Calculations on the TeBr + O channel of gas-phase TeOBr dissociation with B2GP-PLYP-D3(BJ)//ωB97X-D3(BJ) (remark: not checked against measurements) yield a BDE(0 K) of 3.47 eV.
Calculations on WCl₅ on θ = 0.5 ML O (threefold hollows, 2×1) on Mo(110) (adsorbed without dissociation, 0.89/nm²) with r²SCAN+rVV10 (remark: partly dissociated, with a bond stretched by over 18%; at best metastable, as a reacted form is lower in r2SCAN+rVV10) yield a surface preparation energy (distortion to the adsorption geometry) of 0.52 eV, an energy cost of distorting the adsorbate from its free geometry to its adsorbed geometry of 2.50 eV, an E_int between the deformed adsorbate and surface of -5.56 eV, an adsorption energy contribution from nonlocal vdW correlation of -0.80 eV, a ΔZPE of adsorption of 0.01 eV and a maximum harmonic frequency of the adsorbate of 394 cm-1.
Calculations on the reaction C2H5* → CH3* + CH2* on Rh(211) with r²SCAN+rVV10//rev-vdW-DF2 (remark: the same calculation in rev-vdW-DF2 missed its lab check; the slab's lower magnetic state isn't used) yield an activation barrier relative to the adsorbed reactant of 0.99 eV.
With LAK ΔSCF on r²SCAN geometries, we obtain for an O atom (of a hydroxyl; neighbours Zn at 2.03 Å (which has 4 O), Zn at 2.08 Å (4 O), Zn at 2.10 Å (4 O); H at 0.966 Å; 0.97 Å from the defect) at interstitial H (charge +1; as a hydroxyl; nearest metals Zn at 2.7 Å, Zn at 2.7 Å, Zn at 2.7 Å, Zn at 3.5 Å and In at 3.8 Å) in reduced-density amorphous InGaZnO₄ (ρ = 5.24 g cm⁻³) (remark: a learned potential made the glass; without the cell's charged background, about 0.2 eV higher per unit of positive charge) a XPS chemical shift ΔE_b of the O 1s level relative to its mean in the defect-free film of 1.97 eV.
With transition-state theory on r²SCAN+rVV10, we obtain for the etch step (*CH2)2(*O)SiF + H(g) → (*CH2)(*O)SiF• + *CH3 (H• breaking the Si-C back bond, from the C side; CH2 in place of two of the site's O neighbours) on α-cristobalite SiO₂(101) with 4.9 single Si-OH groups per nm² (surface unit cell of 1.63 nm²) (remark: this method missed its lab check on barriers; semilocal DFT tends to lower or remove radicals' barriers) a log10 r (r in s⁻¹ per free site) from the gas phase at 1 Torr, 25 °C of -14.3, a log10 r (r in s⁻¹ per free site) from the gas phase at 1 Torr, 250 °C of -6.0 and a log10 r (r in s⁻¹ per free site) from the gas phase at 1 Torr, 600 °C of -1.5.
Calculations on gaseous CoH(CH3O)(CO)2(NO) with PBE0-D3(BJ)//ωB97X-D3(BJ) (remark: spin-contaminated; a species has a lower, rearranged form) yield a triplet energy relative to the singlet state of 28.5 kJ/mol.
With r²SCAN + Boltzmann transport with a constant mean free path, we obtain for orthorhombic ScCd₇ in No. 63 (structure optimized with r2SCAN, axes chosen so that b > c > a) (remark: this method missed its lab check; the mean Hall coefficient's sign depends on the scattering that is assumed; the bands' parts of the mean Hall coefficient nearly cancel, so unequal scattering could change even its sign) an ordinary R_H at 295 K (H ∥ a, low-field limit, negative if electron-like) of 1.15 ×10⁻¹⁰ m³/C, an initial slope dρ_H/dB of the ordinary Hall resistivity for B ∥ b at 295 K (negative if electron-like) of -0.391 ×10⁻¹⁰ m³/C, a normal Hall coefficient at 295 K in a weak magnetic field parallel to c (negative for n-type conduction) of 1.34 ×10⁻¹⁰ m³/C and an ordinary Hall effect (OHE) coefficient averaged over orientations at 295 K (weak field, negative for electrons) of 0.698 ×10⁻¹⁰ m³/C.
With B2GP-PLYP-D3(BJ)//ωB97X-D3(BJ), we obtain for the gas-phase dissociative electron attachment e⁻ + ZnEt(NHMe) → ZnEt⁻ + NHMe (remark: not checked against measurements) an E_th (thermochemical, 0 K) of 2.45 eV.
With DFT (LDA), we obtain for antiparallel BL HfSe₂ in the AbC AcB → AbC BaC sliding transition (P_⊥ = 4 GPa, sites bottom → top, anions uppercase) (remark: not checked against measurements) a 2D stiffness coefficient C11 of a single layer of 75.6 N/m and a 2D stiffness coefficient C12 of a single layer of 14.1 N/m.
With HSE06-D3(BJ)//r²SCAN+rVV10 with a CCSD(T) cluster correction, we obtain for the etch step (*Si)(*SiH)2SiF + HF(g) → (*Si)(*SiH)SiF2 + *SiH2 (HF breaking the Si-Si chain bond) on H-terminated Si(110) (one H per surface Si atom) (1.25 nm² supercell) (remark: r2SCAN+rVV10 missed its lab check on barriers) an activation barrier relative to the adsorbed reactants of 2.21 eV, an E_TS (relative to separated reactants) of 1.97 eV and a backward activation energy E_a,b of 2.30 eV.
Calculations on the initial uptake of MoO2Br2 after the inhibitor acetylacetone (enol) (100 Pa; a layer with a one-molecule gap in each cell wherever it stays) on bare TiN(100) vs. a-SiO₂, σ(OH) = 4.1 nm⁻² (precursor pressure of 10 Pa) with transition-state theory on r²SCAN+rVV10 (no better than guessing on published processes) (remark: this method missed its lab check on sticking probabilities; first steps on ideal surfaces, not a film's selectivity; one patch of a glass that a learned potential made; the limits are for a further step that takes 1 s or no time; the slab has a lower form; this approach missed its lab check on selectivity; uptake on TiN(100) is rough) yield a lower limit of log10 of the uptake rate on TiN(100) over that on SiO₂ at 250 °C of 2.2, a lower limit of log10 of the uptake rate on TiN(100) over that on SiO₂ at 400 °C of 2.8, a lower limit of log10 of the uptake rate on TiN(100) over that on SiO₂ at 550 °C of 3.2, an upper estimate of the log10 relative uptake rate, TiN (100) versus SiO₂, at 250 °C of 4.6, an upper estimate of the log10 relative uptake rate, TiN (100) versus SiO₂, at 400 °C of 4.7 and an upper estimate of the log10 relative uptake rate, TiN (100) versus SiO₂, at 550 °C of 4.7.
With r²SCAN-D4//ωB97X-D3(BJ), we obtain for the gas-phase dissociative ionization e⁻ + AlMe(OH) → AlMe + OH⁺ + 2 e⁻ (remark: not checked against measurements) an E_th (thermochemical, 0 K) of 17.18 eV.
With HSE06-D3//r²SCAN+rVV10, we obtain for atomic Cl adsorbed on bare Ge(111), with adatoms and rest atoms (2×2) (adsorbate surface density 0.60 × 10¹⁸ m⁻²) (remark: the same calculation in r2SCAN+rVV10 missed its lab check; the gap nearly closes, so it's sensitive to the cell and method) an adsorption energy, defined as E(adsorbate/surface) − E(surface) − E(free adsorbate) of -3.41 eV and a binding energy relative to ½ Cl₂ (negative = more stable than ½ Cl₂) of -2.10 eV.
With rev-vdW-DF2//r²SCAN+rVV10, we obtain for bis(ethylcyclopentadienyl)ruthenium adsorbed on a full inhibitor layer of acetic acid (bound by AcOH → C2H3O2* + ½ H2; 6.7 per nm²), less one molecule per cell, on clean Cu(111) (1.48 nm² surface unit cell) (remark: not checked against measurements) an E_ads of the molecule (negative = bound) of -0.59 eV.
Calculations on AlCl(ads) on Ir(111) (1.03 nm² surface supercell) with r²SCAN+rVV10//rev-vdW-DF2 (remark: not checked against measurements; at best metastable in rev-vdW-DF2) yield an E_ads per adsorbate at 12.6 nm⁻² (average, negative = bound) of -3.42 eV.
With HISS, we obtain for O_i in a-In-Ga-Zn-O (In:Ga:Zn = 5:1:3) (site with a peroxide configuration at q = 0, O–Zn = 1.97 Å and O–In = 2.35 Å on one O, O–In = 2.11 and 2.16 Å on the other) (remark: a learned potential made the glass; not checked against measurements, and a related check on crystals missed; one site in one model) a transition level (0/2−) below E_c of 0.89 eV and a transition level (0/2−) above E_v of 2.05 eV.
With r²SCAN+rVV10, we obtain for Mg-doped layered hexagonal ZnO (66.7% of cation sites, layers held flat) (in-plane lattice fixed to that of wurtzite (0001) at +1% biaxial strain, one Mg₃₂Zn₁₆O₄₈ special quasirandom structure) (remark: not checked against measurements) a total energy relative to the wurtzite-structure film of 78.5 meV per formula unit.
Calculations on a C atom (bonded to 4 Si at 1.85 to 2.12 Å; 3.0 Å from the defect's centre; 5.2 Å into the 4H-SiC from the interface) at a C vacancy (charge -2; 3.8 Å into the 4H-SiC from the interface) in a stack of SiO2 on 4H-SiC(11-20) with PBEsol ΔSCF on HSE06 geometries (remark: atoms' shifts narrowly missed their lab check; one small model of the interface) yield a C 1s chemical shift relative to the same atom in the absence of the defect of -1.27 eV, a C 1s binding-energy shift excluding final-state screening, vs. the same atom with no defect of -1.06 eV and a C 1s chemical shift due to final-state effects, relative to the same atom in the defect-free system of -0.21 eV.
Calculations on monoclinic (P21/c) ZrO2 with Si on 6.25% of the cation sites (clamped to the polar phase's (001) plane at +2% biaxial strain, in its own lowest orientation, one quasi-random Zr30Si2O64 cell) with r²SCAN+rVV10 yield a crystallographic density of 5.626 g/cm^3 and an effective polar phonon frequency of 352 cm-1.
Calculations on a C atom (in C10H24MoN3; bonded to N and 3 C; one of 2 alike) of the adsorbed product of the step O-H* + Mo(NtBu)2(NMe2)2 → O-Mo(NtBu)2(NMe2)* + HNMe2 on hydroxylated α-Al₂O₃(0001) (15.3 bridging OH/nm²) (adsorbed at a surface density of 0.73 × 10¹⁴ per cm²) with PBEsol ΔSCF on r²SCAN+rVV10 geometries (remark: not checked against measurements; the product may have lower forms) yield a core-level C 1s binding-energy shift (relative to C bonded to N and 3 C in gaseous Mo(NtBu)2(NMe2)2) of -0.52 eV.
With RPBE on rescaled r²SCAN geometries, we obtain for a self-supporting film (orientation (100), thickness 0.45 nm) of cubic IrAl in No. 221 (3 atomic layers thick, Al-terminated top and bottom, current in the [011] direction at 300 K) (remark: not checked against measurements) a ballistic conductance divided by width (G_b/W) of 5.69 G₀/nm, a conductance per unit cross-section in the ballistic limit of 0.970 ×10¹⁵ S/m², a (G_bal/A)/(G_bal/A)_bulk of 3.02 and a conductivity relative to bulk at the same constant relaxation time of 1.97.
Calculations on a rhodium dopant on a germanium site (Rh_Ge) in rhombohedral germanium telluride with DD-RSH-CAM (remark: spin-orbit coupling matters here, and is left out; less sure for a partly filled d or f shell; a lower state may be missing; a charge may not be stable; this method missed its lab check) yield a donor level (+/0) above E_v of 0.05 eV and a donor ionization energy (+/0) of 0.50 eV.
With ωB97M-V//r²SCAN+rVV10, we obtain for Sn(NMe2)4 adsorbed on Si0.5Ge0.5(100), with OH on each dimer's Si and H on its Ge, on alternate sides of the row (coverage 0.82 per nm², reacted: SnC8H26N4 (with H2 from the surface, on Ge)) (remark: not checked against measurements; one random arrangement of the alloy; other products may be lower) an energy of reactive adsorption from the gas phase, negative for exothermic adsorption of -2.15 eV.
Calculations on monoclinic ordered Zr₀.₅Ti₀.₅Te₂ in No. 10 (crystal structure from r²SCAN, cell edges b, c, a in order of increasing length) with r²SCAN+SOC (remark: without dispersion, so weakly bound layers or chains may lie too far apart) yield a v_F (Fermi-surface average) of 3.75 ×10⁵ m/s.
With DFT (r2SCAN), we obtain for S substituting for Ru at the coincidence interface of RuAl(110) with Ta-terminated WC-type TaN(0001) (substituting for Ru 3.4 Å from the interface plane, one solute atom per 1.51 nm², matched at 6:10 surface cells, rotated by 24.7°, TaN strained by 1.6% and -0.5%) (remark: not checked against measurements; an idealized interface, with no sites tried inside the TaN) an impurity segregation energy with respect to a substitutional lattice site in bulk RuAl (negative if bound) of -0.34 eV.
With HISS, we obtain for a magnesium dopant on a hafnium site (Mg_Hf) in monoclinic hafnium oxide in No. 14 (total spin moment of 2 μB in the +2 charge state and 1 μB in the +1 charge state) (remark: the same atoms are lower as another defect; such values missed their lab check) a photon energy of vertical emission on electron capture at charge +2, if radiative of 4.46 eV.
Calculations on SiH2(NEt2)2 adsorbed on bare Ru(0001) (adsorbed without dissociation, 0.63/nm²) with r²SCAN+rVV10 (remark: at best metastable, as a reacted form is lower in r2SCAN+rVV10) yield a surface preparation energy (distortion to the adsorption geometry) of 0.03 eV, an energy cost of distorting the adsorbate from its free geometry to its adsorbed geometry of 0.28 eV, an E_int between the deformed adsorbate and surface of -1.88 eV and an adsorption energy contribution from nonlocal vdW correlation of -0.98 eV.
With scalar-relativistic PBE0, we obtain for a two-atom system of uncharged Al and Bi in free space (b = 0 trajectory on the lowest electronic state found, as a function of relative translational energy) (remark: not checked against measurements) a turning-point distance for a collision energy of 300 eV of 0.830 Å, a turning-point distance for a collision energy of 1000 eV of 0.584 Å and a turning-point distance for a collision energy of 3000 eV of 0.4042 Å.
Calculations on the reaction Cl* + H* → HCl(g) (recombinative desorption) at a threefold atom at the trench's edge and the dimer atom that it bears (Ga-Cl and As-H) on otherwise clean GaAs(001)-β2(2×4) surface (surface cell area 2.55 nm²) with transition-state theory on r²SCAN+rVV10 (remark: this method missed its lab check on barriers; the products lie above the transition state) yield a log10[k(400 °C)/s⁻¹] of 4.2, a log10[k(550 °C)/s⁻¹] of 5.8 and a log10[k(700 °C)/s⁻¹] of 7.0.
Calculations on the gas-phase dissociative ionization e⁻ + AlMe2(nBu) → AlMe2⁺ + nBu + 2 e⁻ with CCSD(T)//ωB97X-D3(BJ) (remark: not checked against measurements) yield an E_th (thermochemical, 0 K) of 9.54 eV.
Calculations on the NH₂⁻ + LaH₂ fragmentation channel in DEA to gaseous LaH₂(NH₂) with PBE0-D3(BJ)//ωB97X-D3(BJ) (remark: not checked against measurements) yield an E_th (thermochemical, 0 K) of 3.51 eV.
With DFT (r2SCAN), we obtain for an In atom (bonded to 5 O; to 6 O without the defect; 3.62 Å from the defect) at an O vacancy holding one H (charge -1; as H on metal; the missing O was bonded to 2 In and 2 Zn; nearest metals In at 2.2 Å, In at 2.2 Å, Zn at 2.5 Å, Zn at 2.9 Å and Zn at 3.0 Å) in a-In–Ga–Zn–O with cation ratio In:Ga:Zn = 2:1:2 (remark: such values missed their lab check, which had only other elements; a learned potential made the glass; it may ionize in a larger cell; metals trap two of the electrons, and in HSE06 such forms are almost never as stable as charge +1; includes a lasting rearrangement of the glass; the sign means little, as η is near 1) a C_Q(¹¹⁵In) of 311 MHz and an electric field gradient asymmetry parameter of 0.92.